Calculated properties

CdZn3S4 in R3m, (11-20) surface, 3.9 Å film / DFT (LDA) / ionization potential 6.28 eV
AgAuCu2In8 in I4/mmm / DFT-HSE06 / formation energy -0.10 eV/atom
V2AlF9 in P-3m1, no. 164, Co dopant on a vanadium site, 1 in 6 / r²SCAN+rVV10 (remark: doubtful: the moment doesn't fit the electron count, so bands are partly filled on this k-mesh) / net spin moment of the cell 12.19 μB / largest spin moment on one atom 2.758 μB
Rh12Sn12SbS11 in P1, no. 1 / DFT-r2SCAN / lattice constant a 8.842 Å / lattice constant b 8.881 Å / lattice constant c 9.404 Å
BaZnSe2(101) surface in P4_2/m, no. 84, 8.5 Å film / PET-OMat-S (machine-learned potential) / surface energy 0.24 J/m2
In5AlAs6 in C2, no. 5, neutral In vacancy defect (site 1 of 5), 36-atom cell, from the pure elements / DFT-HSE06 (remark: doubtful: it includes the strain energy of another functional's geometry) / formation energy 4.41 eV
Y3Ge2 in P4/mbm, no. 127 / DFT-PBEsol / lowest optical phonon at the zone centre (negative if imaginary) 92.53 cm⁻¹
Li2In2STe3 in C2, no. 5, Sn dopant on an In site, 1 in 8 / BEEF-vdW / calculated widest gap near the Fermi level 0.695 eV / calculated gap between filled and empty levels 0.000 eV
L12 TiIr3 in Pm-3m, Cu substituting for Ir, 1 in 24 / BEEF-vdW / density of states within about 0.4 eV of the Fermi level 0.722 states/eV per atom
AuInSn(110) surface in F-43m, no. 216, 4.7 Å film / DFT-HSE06 (remark: doubtful: it includes the strain energy of another functional's geometry) / surface energy 0.60 J/m2
Zn6Hg2S6TeSe in Imm2, no. 44 / DFT-HSE06 / calculated band gap 1.63 eV
Hf3Ta4C7 in R-3m, no. 166 / MACE-MPA-0 (machine-learned potential) / formation energy -0.82 eV/atom
Ag5InSn in P4/mmm, no. 123 / r²SCAN+D3(BJ)-ATM / density of states within about 0.4 eV of the Fermi level 0.357 states/eV per atom
Co2NiAgAl4(100) surface in Cmmm, no. 65, 6.0 Å film / DFT-PBEsol / calculated band gap 0.00 eV
Cs3K3H4F2 in C2 / DFT-PBEsol (remark: doubtful) / electron effective mass 0.81 m_e
La3Pt2NiZnSn2 in Amm2, no. 38 / DFT-HSE06 (remark: doubtful: it includes the strain energy of another functional's geometry) / formation energy -0.98 eV/atom
BaGaSbF in P4/nmm, neutral N interstitial, 32-atom cell, from the pure elements / DFT-PBEsol / formation energy 0.85 eV
Ga7AlSb8 in Pmm2, no. 25 / r²SCAN+D3(BJ)-ATM / calculated widest gap near the Fermi level 0.586 eV / calculated gap between filled and empty levels 0.586 eV
Ba2TiMnSe6 in P-3m1, no. 164 / DFT (LDA) (remark: not the ground state) / magnetic moment 0.28 μB/atom
ScSbSe2Te in Cm, no. 8, sheet, 2 layers / r²SCAN+rVV10 / calculated band gap 0.25 eV
InAuZrTe3(010) surface in P2_1/m, no. 11, 8.1 Å film / HISS / electron affinity 4.30 eV
Ba2Cu4SnGe3 in P-4m2 / DFT-r2SCAN / density of states within about 0.4 eV of the Fermi level 0.478 states/eV per atom
In2Ga5P2As5 in Imm2, no. 44, neutral P antisite on the As site (site 4 of 5), 28-atom cell, from the pure elements / DFT-HSE06 (remark: doubtful: it includes the strain energy of another functional's geometry) / formation energy -0.04 eV
AgCrO3F in C2/m, no. 12, sheet, 1 layer / HSE06+D3 / ionization potential 8.29 eV
MgMnF4 in P21/c, O substituting for F (next to 1 Mg and 2 Mn), 1 in 24 / DFT (LDA) (remark: doubtful) / calculated widest gap near the Fermi level 1.168 eV
Au6In3Sb2 in P2_1/c, no. 14 / DFT-PBEsol / volume 21.4 Å³/atom
Mg2Pt3Pd8(010) surface in P-1, no. 2, 11.8 Å film / rev-vdW-DF2 / work function 4.54 eV
CaMgIn in P31m, no. 157, neutral Ca antisite on the Mg site, 27-atom cell, from the pure elements / DFT (LDA) (remark: doubtful: it includes the strain energy of another functional's geometry) / formation energy -0.11 eV
CoPdCuSn in P3m1, no. 156 / PBEsol+DMFT / largest lasting moment of a d shell in the paramagnet 0.474 μB / largest instantaneous moment of a d shell 1.433 μB / mass enhancement of the quasiparticles 1.507
MgYAl4 in P-3m1, no. 164 / DFT-PBEsol / density of states within about 0.4 eV of the Fermi level 0.461 states/eV per atom
In2Ga4SeS5 in Cm, no. 8 / HSE06+D3 / mean distance from In to its 4 nearest neighbours 2.559 Å
Sc3Si5 in P1, no. 1, neutral Sc vacancy defect (8-fold site), 32-atom cell / DFT-PBEsol / density of states within about 0.4 eV of the Fermi level 0.364 states/eV per atom